formula & symmetry & functional & remark & mixing energy relative to NaBiSe$_{2}$ and NaSbSe$_{2}$ in the Fd-3m structure [meV/atom] \\
\hline
Na4BiSb3Se8 & R-3m & TPSS & doubtful: it includes the strain energy of another functional's geometry & 0.836 \\